Computed values

crystal  space group  theory  result
As3Se2  #166  r2SCAN+rVV10  plasma frequency 3.86 eV; rms Fermi velocity 5.67 ×10⁵ m/s; resistivity times mean free path 20.1 ×10⁻¹⁶ Ω m²; lowest plasma frequency 3.22 eV; highest plasma frequency 4.14 eV; resistivity times mean free path along best axis 17.4 ×10⁻¹⁶ Ω m²
Pd2CuZn5  #139  r2SCAN meta-GGA  volume 13.6 Å³ per atom
Y2MnAgC  #123  r2SCAN meta-GGA  shear modulus 58.5 GPa; Young's modulus 145 GPa; Poisson ratio 0.24; density 6.04 g/cm³; hydrostatic bulk modulus 92.3 GPa; universal anisotropy index 0.44
TaNb4Al  C2/m  r2SCAN meta-GGA  unscreened plasma energy of free electrons 4.29 eV; least unscreened plasma energy over polarisations 3.31 eV; lowest plasmon 19.95 eV; plasmonic quality −ε1/ε2 at 633 nm 0.27; sunlight absorbed by an opaque piece 35 %; daylight through a 10 nm film 19 %